Simulation summary

Crystal, System, Method, Remark, pre-reaction adsorption energy (negative = favorable) [eV], Product energy relative to the separated reactants [eV]
"α-quartz SiO2(0001) (bare, siloxane-bridged surface, no silanols)", "etch step (*O)4Si + HCl(g) → (*O)3SiCl + *OH (HCl breaking the Si-O back bond), lateral cell size: 1.44 nm²", r2SCAN+rVV10, not checked against measurements, -0.22, -0.54